PBE0-D3(BJ)//ωB97X-D3(BJ) predicts that the product complex (PC) for the ligand exchange NbF₅(g) + SiCl(CH₃)₃(g) → NbClF₄(g) + SiF(CH₃)₃(g) (multiplicity: singlet) (remark: not checked against measurements) has a H_rel (298 K, separated reactants as zero) of -58.5 kJ/mol.
PBEsol at r²SCAN's lattice gives N incorporated on the O sublattice adjacent to Li incorporated on the Ga sublattice in monoclinic gallium sesquioxide (charge +1, at a 3-fold site of O and a 4-fold site of Ga, C1 symmetry, local vibrational mode: the only one, mainly a stretch of O-N) (remark: its lab check passed, but had no case like this) a harm. freq. of 1342 cm^-1.
DFT-PBEsol gives the band of the antisymmetric Si-N stretch of NH bonded to two Si (one mode per cell) at the reacting site before the step N-H* + HfCl4 → N-HfCl3* + HCl on β-Si₃N₄(0001) covered with NH₂ (6.0 nm⁻²) and NH (6.0 nm⁻²) (1.5 nm² surface cell) (remark: not checked against measurements; less sure, as it couples to atoms that were held) an out-of-plane IR intensity per cell of 1.9 km/mol.
r²SCAN+rVV10//rev-vdW-DF2 gives the reaction Ru(dmpd)2* → Ru(CH3C(CH)CHC(CH2)CH3)(dmpd)* + H* on Ru(0001) precovered with 7.5 CO per nm² (1.59 nm² cell, dmpd: 2,4-dimethylpentadienyl) (remark: the same calculation in rev-vdW-DF2 missed its lab check on clean surfaces' barriers; any barrier to entering the layer is left out) an apparent activation energy relative to the gas-phase reactant of -1.11 eV.
HSE06 on r²SCAN geometries gives an O atom (bonded to 3 Ga; 2.50 Å from the defect) at an O vacancy (charge +2; the missing O was bonded to 3 Ga; nearest metals Ga at 1.8 Å, Ga at 2.0 Å, Ga at 2.4 Å, Ga at 3.2 Å and Ga at 3.2 Å) in amorphous Ga-Zn oxide (Ga:Zn = 5:1) (remark: such values missed their lab check; a learned potential made the glass) a ¹⁷O quadrupolar coupling constant C_Q of 6.64 MHz.
r²SCAN+rVV10 gives a C atom (in C3H7Cl2Si; bonded to 2 H, C and Si) of reacted Si(nPr)Cl3 (split into C3H7Cl2Si (on Cu and O) and Cl (on Cu)) on bare Cu₂O(111) surface (adsorbate coverage of 0.81 per nm²) (remark: another termination may be more stable; the surface is metastable, as it has a lower form; includes a rearrangement of the slab; other products may be lower) a C–H bond length of 1.10 Å, a C-C bond distance of 1.54 Å, a C–Si bond length of 1.84 Å and a vertical offset Δz from the highest non-H atom of the pre-adsorption surface of 2.9 Å.
r²SCAN with semicore states predicts that an O atom (bonded to 3 Ga at 1.84 to 1.91 Å) in a-InGaZnO (In:Ga:Zn = 1:4:1) (pristine, quenched model 5) (remark: such values missed their lab check; a learned potential made the glass) has a ¹⁷O quadrupolar coupling constant C_Q of 6.13 MHz.
r²SCAN+rVV10 gives the reaction Zn-O + NH3 → Zn-NH2 + H-O of one molecule with one Zn-O bond in amorphous InGaZnO4 (at one 1.97 Å bond picked for a low transition state, with the attacked Zn bonded to 5 O, and the leaving O to 2 Zn, 1 Ga and 1 In at angles of 91°, 104° and 148° to the bond, at the transition state) (remark: a learned potential made the glass; other bonds change too; the attacked bond doesn't fully break; a higher saddle may lie on the way) an imag. freq. (rest of host fixed) of 101 cm^-1, a distance of the departing oxygen atom from the attacked zinc atom of 2.13 Å, a d(Zn–N) between the attacked atom and the N from the molecule of 2.40 Å, a distance between the attacking molecule's nitrogen and the transferring hydrogen of 2.01 Å and a d(O_leaving–H_transferred) of 0.98 Å.
rev-vdW-DF2 gives SiH3CH3 adsorbed on Co/Si-terminated CoSi(100) precovered with 1.3 iPr-amd per nm² (1.56 nm² cell, iPr-amd: N,N'-diisopropylacetamidinate) (remark: it may split as it lands) a minimum bond length from adsorbed-species silicon to surface cobalt of 2.21 Å, a d_min(Si_ads-Si_surf) of 2.54 Å, a minimum bond length from adsorbed-species hydrogen to surface cobalt of 1.53 Å, a minimum bond length from adsorbed-species hydrogen to surface silicon of 1.75 Å, a d_C–H of the adsorbed species of 1.10 Å and a d_C–Si of the adsorbed species of 1.89 Å.
rev-vdW-DF2 with HSE06 band edges predicts that Fe on Al's site in GaAlSb2 in P-4m2 (an ordered alloy, with the pure elements as reservoirs) (remark: not checked against measurements) has a ΔH_f (E_F = E_VBM + E_g/2) of 1.91 eV and an energetically most favorable charge state, Fermi level halfway between VBM and CBM of -1 e.
HSE06 ΔSCF on r²SCAN+rVV10 geometries gives an F atom (bonded to P of the surface) of reacted SF6 (split into F3S (with no bond to the surface), 2 × F (on In) and F (on P)) on bare InP(110) surface (adsorbate coverage of 0.68 per nm²) (remark: not checked against measurements; other products may be lower) a F 1s binding energy shift relative to F bonded to S in gas-phase SF₆ of -4.17 eV.
DFT-PBEsol predicts that interfacial diffusion of Ru at the Mo(110)/TiN(111) coincidence interface with Ti-terminated TiN (14:13 supercell match, relative rotation 0.8°, with the strain (0.2% and -2.7%) applied to TiN) (remark: the same calculation in r2SCAN missed its lab check; an idealized interface; may depend on the cell's width) has a ruthenium interstitial or interstitialcy migration barrier in the [1̄11] direction of 1.31 eV and a ruthenium interstitial or interstitialcy migration barrier in the [11̄2] direction of 1.31 eV.
DFT (r2SCAN) gives a Zn atom (bonded to 4 O; 3.64 Å from the defect) at an O vacancy (charge 0; the missing O was bonded to 1 Ga and 3 Zn; nearest metals Ga at 1.6 Å, Zn at 1.7 Å, Zn at 1.9 Å, Zn at 2.4 Å and Zn at 3.4 Å) in a-InGaZnO (In:Ga:Zn = 2:1:3) (remark: not checked against measurements; a learned potential made the glass; with the core hole its sign may differ) an initial-state Zn 1s core-level shift (CLS) from the mean Zn binding energy in the defect-free film of 0.29 eV and a Zn 1s binding energy shift in the initial-state approximation, relative to the same atom without the defect of 0.03 eV.
r²SCAN on HSE06 geometries predicts that Y incorporated on the Hf sublattice adjacent to Si incorporated on the Hf sublattice in monoclinic hafnium(IV) oxide in P2₁/c, No. 14 (charge 0, spin 1/2, about C1 symmetry, nucleus: Y with 7 O at 2.14 to 2.77 Å, part of the defect, 4.58 Å from the atom with the most spin) (remark: a lower, rearranged state exists; the isotropic part lacks core polarization) has a ⁸⁹Y isotropic hyperfine coupling constant of -3.31 MHz and a ⁸⁹Y dipolar hyperfine coupling constant T (A∥ = A_iso + 2T) of -0.88 MHz.
HSE06 on r²SCAN+rVV10 geometries predicts that γ-InSe (R3m) with Cd on 3.12% of the In sites (5.3×10²⁰ cm⁻³) (bulk layered crystal, periodic array of neutral dopants, site beside 3 Se and 1 In (in its layer's lower half, along z), at the undoped r2SCAN+rVV10 lattice, site symmetry 3m, no spin-orbit coupling) (remark: not checked against measurements; another form is close in energy, and other methods may prefer it) has a valence-band shift ΔE_v relative to the undoped crystal, aligned at the host cores of 0.128 eV, a retained spectral weight at the valence band maximum (VBM) of 95 %, a proportion of the VBM wavefunction residing on Cd of 2.1 %, a host-core-aligned shift of the conduction band minimum (CBM) with doping of 0.058 eV, a fraction of spectral weight preserved at the conduction band edge of 99 % and a CBM weight on Cd of 0.7 %.
r²SCAN+rVV10//rev-vdW-DF2 gives the reaction H2* + F* → HF* + H* on Al/Rh-terminated RhAl(110) precovered with 9.9 F per nm² (1.01 nm² cell) (remark: the same calculation in rev-vdW-DF2 missed its lab check on clean surfaces' barriers; the layer has a lower arrangement that the search missed; the barrier may be too high, as the path starts above the reactants' lowest state; the surface itself rearranges; the search may have missed a lower arrangement of the layer; may include a further rebuilding of the surface; only an estimate, as no saddle converged; the clean surface's value is doubtful; it binds differently on the clean surface) a ΔE_TS relative to the clean surface (gas-phase reference for both) of 0.18 eV.
hybrid DFT (HSE06) predicts that C on B's site next to Mg on B's site in h-BN in P63/mmc (at the measured lattice, charge -1, spin 1/2, about C1 symmetry, nucleus: B with 3 N at 1.40 to 1.49 Å, 2.46 Å from the atom with the most spin) (remark: this charge is never the stable one; in a test radical the isotropic part was over 25% off the all-electron value) has a ¹¹B isotropic HFCC of 7.74 MHz and a ¹¹B anisotropic hyperfine constant b (A∥ = a + 2b) of 7.57 MHz.
PW6B95-D3(BJ)//ωB97X-D3(BJ) gives the entrance-channel complex of the protolysis InF₃(g) + (CH₃)₂NNH₂(g) → In(CH₃N(CH₃)NH)F₂(g) + HF(g) (multiplicity: singlet) (remark: not checked against measurements) a H_rel (298 K, separated reactants as zero) of -149.8 kJ/mol.
hybrid DFT (HSE06) gives Y incorporated on the Zr sublattice adjacent to Al incorporated on the Zr sublattice in hafnium zirconate in Pc, No. 7 (ordered phase of the alloy, minimum-energy defect configuration at each q) (remark: not checked against measurements) an algebraically smallest eigenvalue of P_ij, the elastic dipole tensor, in the 0 charge state (positive if the crystal expands) of 4.1 eV, a P_2 (q = 0), elastic dipole tensor eigenvalue with P_1 ≤ P_2 ≤ P_3 (positive for expansion) of 6.4 eV and a largest principal value of the elastic dipole tensor in charge state 0 (positive for lattice expansion) of 14.9 eV.
hybrid DFT (HSE06) predicts that a Li interstitial adjacent to Fe incorporated on the Ga sublattice in wurtzite gallium mononitride (charge 0, spin 2, about Cs symmetry, nucleus: Ga with 4 N at 1.91 to 1.97 Å, 3.19 Å from the atom with the most spin) (remark: the isotropic part lacks core polarization) has a principal value of A(⁶⁹Ga) closest to zero of 8.02 MHz, an intermediate-magnitude principal value of the ⁶⁹Ga hyperfine tensor of 8.70 MHz and a largest-magnitude principal value of the ⁶⁹Ga hyperfine tensor of 10.8 MHz.
hybrid DFT (HSE06) gives interstitial O near the interface of Al2O3 on cation-terminated In0.5Ga0.5As(001) (0.7 Å into the In0.5Ga0.5As from interface 2, the lower cation-terminated (001) face of In0.5Ga0.5As against Al2O3, bonded to 1 Al + 1 Ga + 1 In at charge 0, bonded to 1 Al + 1 Ga at charge -2) (remark: one site in one model; the defect moves or rebonds away from this site; not converged with the cell's size; this method missed its lab check) a U_eff (q = -1) of -1.01 eV.
harmonic transition-state theory on r²SCAN+rVV10//rev-vdW-DF2 predicts that chlorine transfer to the surface (MoOCl₄* → MoOCl₃* + Cl*) on tetragonal MoSi₂(112) with Si termination and an initial Cl adatom density of 6.5 nm⁻² (supercell area of 1.24 nm²) (remark: the same calculation in rev-vdW-DF2 missed its lab check on clean surfaces' barriers; the saddle has no imaginary mode on a rigid slab; the surface itself rearranges; the layer rearranges into a higher form than its reference, and a lower one may exist; may include a further rebuilding of the surface; any barrier to entering the layer is left out; may be too fast, as any rise to the separated fragments isn't counted) has a base-10 logarithm of the reaction probability per incident gas molecule at 300 °C, if not blocked by the layer of -0.1.
ωB97M-V//ωB97X-D3(BJ) predicts that the gas-phase reaction Hf(CH3O)(MeCp)2(CH3) + SiH3OSiOSiH3 → Hf(Si(CH3)(OSiH3)2)(CH3O)(MeCp)2 (second reactant: a molecular model of a twofold Si, which is a silylene; surface modeled: silica) (remark: not checked against measurements) has an enthalpy of reaction at 298 K of -173.0 kJ/mol, a ΔG_r at 1 bar and 100 °C of -97.1 kJ/mol, a ΔG_r at 1 bar and 200 °C of -75.9 kJ/mol, a ΔG_r at 1 bar and 300 °C of -54.7 kJ/mol and a ΔG_r at 1 bar and 400 °C of -33.5 kJ/mol.
RPBE//rev-vdW-DF2 predicts that an adlayer of hfac on Al/Cu-terminated θ-CuAl2(101) (1.88 nm² cell, hfac: hexafluoroacetylacetonate) (remark: not checked against measurements; the surface itself rearranges) has an average formation energy per adsorbate at a coverage of 0.5 nm⁻², relative to gas-phase H₂O, CH₄, HF and H₂ of 10.99 eV, an average formation energy per adsorbate at a coverage of 2.1 nm⁻², relative to gas-phase H₂O, CH₄, HF and H₂ of 10.93 eV and an average formation energy per adsorbate at a coverage of 2.7 nm⁻², relative to gas-phase H₂O, CH₄, HF and H₂ of 11.26 eV.
RPBE + transition-state theory with a kT/h prefactor gives a Ge dangling bond back-bonded to three Ge atoms near the Al₂O₃/Ge(001) interface (0.6 Å into the Ge from interface 2, the lower (001) face of Ge against Al2O3, total charge 0, reaction: among the atoms of Ge• + HCl, a step that breaks O-Al, Al-Cl, O-H and Al-Cl and forms Ge-Cl, Ge-H and Al-O) (remark: one path at one site in one model; a more direct path may be much lower; more than one step, with one saddle converged; not checked against measurements) a log10 of the ZPE-corrected forward rate constant in s⁻¹ at 125 °C of -19.3, a log10 of the ZPE-corrected forward rate constant in s⁻¹ at 400 °C of -5.9, a log10 k_r (s⁻¹, ZPE-corrected, T = 125 °C) of 4.3 and a log10 k_r (s⁻¹, ZPE-corrected, T = 400 °C) of 8.0.
PBEsol on r²SCAN geometries gives Be diffusion via vacancies in cubic gold dialuminide in Fm3̄m, No. 225 (Al-site substitutional–vacancy pair, vacancy also on the Al site) (remark: the same calculation in r2SCAN missed its lab check) an extrinsic diffusion activation energy (fixed vacancy concentration) of 1.11 eV.
HSE06 on r²SCAN+rVV10 geometries predicts that vacancy-compensated La-doped Zn₀.₆₇Mg₀.₃₃O in the layered hexagonal phase, kept flat, with 8.33% La and 4.17% vacancies per cation site (cell and ions relaxed to zero stress, single Zn₂₆Mg₁₆La₄O₄₈ SQS cell) (remark: this method missed its lab check) has a calculated VBM–CBM gap (counting any defect levels) of 3.08 eV.
r²SCAN with a full core hole gives an O atom (neighbours Ga at 1.86 Å (which has 4 O), Ga at 1.87 Å (4 O), Zn at 1.96 Å (4 O)) in amorphous GaZnO_x (Ga/Zn = 1/2) (no defects, quench #5, broadening = 1 eV, energy calibrated to expt. ZnO peak) (remark: not checked against measurements; a learned potential made the glass) an O K-edge XANES peak height (absolute cross section, peak 1 of 2) of 1.05 Mb and a peak absorption cross section at the oxygen K edge (2nd peak out of 2) of 1.14 Mb.
LAK on r²SCAN geometries predicts that an O atom (bonded to 3 In and 1 Ga; 3.14 Å from the defect) at two interstitial H from a split H2 (charge 0; as one H on metal and a hydroxyl; the metals nearest to either H are In at 1.8 Å, Ga at 2.6 Å, In at 2.7 Å, In at 2.7 Å and In at 2.8 Å) in amorphous InGaO_x (In/Ga = 2/1) (remark: such values missed their lab check; a learned potential made the glass) has a ¹⁷O quadrupolar coupling constant C_Q of -1.91 MHz.
DFT (r2SCAN) predicts that RuSi in Pm-3m (in compression along [110], other stresses relaxed) (remark: run without spin, though a magnetic state lies lower at the highest stress) has a relative volume change at 0.8% compressive strain of -0.2 %, a relative volume change at 2% compressive strain of -0.6 %, a relative volume change at 4% compressive strain of -1.1 %, a relative volume change at 6% compressive strain of -1.6 % and a relative volume change at 8% compressive strain of -2.0 %.
B3LYP-D4/C-PCM predicts that the second transition state in the aqueous cleavage of the Si-H bond of Si(OSiH3)(SiH3)2-H (a cluster model of silicon's native oxide) by water (helped by NH3) (3 further explicit waters, etchant at 1 mol/L, associative path; at this point: Si-H breaks and H transfer) has a silicon–hydrogen separation along the bond to the leaving group of 2.046 Å and an imaginary-mode frequency ν_i (magnitude) of 1055 cm^-1.
ωB97M-V/SMD//B3LYP-D4 gives the second intermediate in the aqueous cleavage of the Si-Si bond of Si(SiH3)F2-SiH3 (a cluster model of silicon) by OH⁻ (no further explicit waters, etchant at 1 mol/L, associative path; at this point: with the bond broken and a new group on the center) a charge of the central Si in Knizia's intrinsic atomic orbital scheme of 1.63 e, a net atomic charge of the leaving Si from IAO population analysis of -0.21 e and a WBI of the newly formed Si–O bond of 0.85.